{"compound": "trigonal AuAg8In3", "space_group": "P3m1", "system": "point defect Cd_Ag (site 7 of 8), 1 in every 32 substituted", "method": "r²SCAN+rVV10", "remark": "doubtful: it includes the strain energy of another functional's geometry", "substitution energy [eV]": -0.1}
{"compound": "MgRu2Ge2", "space_group": "I4/mmm", "system": "Os substituting for Ru, 1 in 10", "method": "SOGGA", "remark": "doubtful: it includes the strain energy of another functional's geometry", "substitution energy [eV]": 0.7}
{"compound": "tetragonal AgAlTe2", "space_group": "I-42d", "system": "point defect In_Ag, 1 in every 8 substituted", "method": "DFT-r2SCAN", "substitution energy [eV]": 1.3}
{"compound": "hexagonal WAl5", "space_group": "P6322", "system": "point defect Lu_W, 1 in every 8 substituted", "method": "MACE-MPA-0 (machine-learned potential)", "substitution energy [eV]": 0.6}
{"compound": "L21 NbCo2Al", "system": "point defect Fe_Co, 1 in every 16 substituted", "method": "MACE-MPA-0 (machine-learned potential)", "substitution energy [eV]": -0.1}
{"compound": "Pb8S6SeTe", "space_group": "P2/m", "system": "Sn substituting for Pb (site 3 of 4), 1 in 16", "method": "DFT-PBEsol", "substitution energy [eV]": 0.2}
{"compound": "θ-Al2O3", "space_group": "C2/m", "system": "point defect Rh_Al (6-fold site), 1 in every 24 substituted", "method": "r²SCAN+rVV10", "substitution energy [eV]": 6.4}
{"compound": "tetragonal TaWMo3", "space_group": "I4mm", "system": "substitutional vanadium on the W site, 1 in every 5 substituted", "method": "r²SCAN+SOC", "substitution energy [eV]": -0.3}